DFT results

At the r2SCAN level, the fcc Ir Σ9 (114)[1-10] symmetrical tilt grain boundary containing Ta (substituting for Ir, 3.19 solute atoms per nm²) (remark: a lower structure may exist) shows a shortest Ta-Ir distance of 2.67 Å, a shortest Ta-Ta distance of 2.72 Å, a Bader charge of the Ta solute of 1.50 e and an expansion normal to the boundary, relative to the clean one of 0.04 Å.